Computed values

r2SCAN meta-GGA run on tetragonal SmCoSb2 (space group P4/nmm), 121Sb Mössbauer spectroscopy finished: mean isomer shift δ with respect to InSb = 0.18 mm/s
r2SCAN meta-GGA run on monoclinic NaSb2F7·H2O (space group P21/c), 121Sb Mössbauer spectroscopy finished: mean isomer shift δ with respect to InSb = -6.21 mm/s
r2SCAN meta-GGA run on rhombohedral CrSb3(PO4)6 (space group R3), 121Sb Mössbauer spectroscopy finished: mean isomer shift δ with respect to InSb = 10.06 mm/s
r2SCAN meta-GGA run on tetragonal Sc10C3Sb4 (space group I4/mmm), 121Sb Mössbauer spectroscopy finished: mean isomer shift δ with respect to InSb = 2.00 mm/s
r2SCAN+rVV10 run on tetragonal Ba2Pt3AgSb4 (space group P-4m2), 121Sb Mössbauer spectroscopy finished: mean isomer shift δ with respect to InSb = 0.30 mm/s
r2SCAN+rVV10 run on monoclinic BiSb9 (space group Cm), 121Sb Mössbauer spectroscopy finished: mean isomer shift δ with respect to InSb = -2.60 mm/s
r2SCAN+rVV10 run on orthorhombic Ba7Al4Sb9 (space group Pmmn), 121Sb Mössbauer spectroscopy finished: mean isomer shift δ with respect to InSb = 0.70 mm/s
r2SCAN meta-GGA run on orthorhombic MgSb2H2F14 (space group Pnma), 121Sb Mössbauer spectroscopy finished: mean isomer shift δ with respect to InSb = 9.95 mm/s
r2SCAN+rVV10 run on orthorhombic Sn5Sb4Te (space group Immm), 121Sb Mössbauer spectroscopy finished: mean isomer shift δ with respect to InSb = -1.23 mm/s
r2SCAN meta-GGA run on Ca2Pt3CuSb4 (space group P-4m2), 121Sb Mössbauer spectrum finished: mean isomer shift δ with respect to InSb = 0.58 mm/s
r2SCAN+rVV10 run on LaSb3 (space group C2/m), 121Sb Mössbauer spectrum finished: mean isomer shift δ with respect to InSb = -1.33 mm/s
r2SCAN+rVV10 run on La4BiSb2P (space group P2/m), 121Sb Mössbauer spectrum finished: mean isomer shift δ with respect to InSb = 1.02 mm/s
r2SCAN+rVV10 run on Ba3Pd2Sb3 (space group Cmcm), 121Sb Mössbauer spectrum finished: mean isomer shift δ with respect to InSb = 0.65 mm/s
r2SCAN meta-GGA run on Rb2Sb2OF10 (space group P21/c), 121Sb Mössbauer spectrum finished: mean isomer shift δ with respect to InSb = 9.72 mm/s
r2SCAN+rVV10 run on Sr3Pd2Sb3 (space group Cmcm), 121Sb Mössbauer spectrum finished: mean isomer shift δ with respect to InSb = 0.89 mm/s
r2SCAN meta-GGA run on LaCeMn2Sb2O2 (space group P4mm), 121Sb Mössbauer spectrum finished: mean isomer shift δ with respect to InSb = 1.31 mm/s
r2SCAN meta-GGA run on tetragonal SrPdZnSb2 (space group P4/nmm), 121Sb Mössbauer spectroscopy finished: mean isomer shift δ with respect to InSb = 0.28 mm/s
r2SCAN+rVV10 run on monoclinic FeSb2Se4 (space group C2/m), 121Sb Mössbauer spectroscopy finished: mean isomer shift δ with respect to InSb = -6.28 mm/s
r2SCAN meta-GGA run on triclinic CaAu8Sb3 (space group P1), 121Sb Mössbauer spectroscopy finished: mean isomer shift δ with respect to InSb = -4.10 mm/s
r2SCAN+rVV10 run on La4Sb2PTe (space group P2/m), 121Sb Mössbauer spectrum finished: mean isomer shift δ with respect to InSb = 1.09 mm/s
r2SCAN+rVV10 run on monoclinic SrSb2 (space group P21/m), 121Sb Mössbauer spectroscopy finished: mean isomer shift δ with respect to InSb = -1.07 mm/s
r2SCAN+rVV10 run on orthorhombic CaVSb3 (space group Pbcm), 121Sb Mössbauer spectroscopy finished: mean isomer shift δ with respect to InSb = -0.34 mm/s
r2SCAN+rVV10 run on Sb2TeI (space group R-3m), 121Sb Mössbauer spectrum finished: mean isomer shift δ with respect to InSb = -4.92 mm/s
r2SCAN meta-GGA run on Li2Pt3Sb2 (space group R3m), 121Sb Mössbauer spectrum finished: mean isomer shift δ with respect to InSb = 1.54 mm/s
r2SCAN meta-GGA run on La2NiPt3Sb4 (space group P-4m2), 121Sb Mössbauer spectrum finished: mean isomer shift δ with respect to InSb = 0.94 mm/s
r2SCAN meta-GGA run on orthorhombic AuSb2P (space group Pmm2), 121Sb Mössbauer spectroscopy finished: mean isomer shift δ with respect to InSb = -2.50 mm/s
r2SCAN meta-GGA run on Fe3CuSb12 (space group R-3), 121Sb Mössbauer spectrum finished: mean isomer shift δ with respect to InSb = -0.88 mm/s
r2SCAN meta-GGA run on orthorhombic YTaRh2Sb2 (space group Pmn21), 121Sb Mössbauer spectroscopy finished: mean isomer shift δ with respect to InSb = 2.32 mm/s
r2SCAN+rVV10 run on Ca2ZnSb2 (space group P21/c), 121Sb Mössbauer spectrum finished: mean isomer shift δ with respect to InSb = 1.23 mm/s
r2SCAN+rVV10 run on monoclinic Fr4Sb2Se5 (space group Cm), 121Sb Mössbauer spectroscopy finished: mean isomer shift δ with respect to InSb = -2.43 mm/s
r2SCAN+rVV10 run on rhombohedral GST124 (GeSb2Te4) (space group R3m), 121Sb Mössbauer spectroscopy finished: mean isomer shift δ with respect to InSb = -5.97 mm/s
r2SCAN+rVV10 run on monoclinic BiSb3Te6 (space group Cm), 121Sb Mössbauer spectroscopy finished: mean isomer shift δ with respect to InSb = -6.13 mm/s